DFT results

1. NiAl in Pm-3m, interstitial P, another low site, P next to 4 Ni and 2 Al, 1.41 Å from the nearest ideal Ni site: r2SCAN meta-GGA minimum P-Ni distance 2.03 angstrom, minimum P-Al distance 2.16 angstrom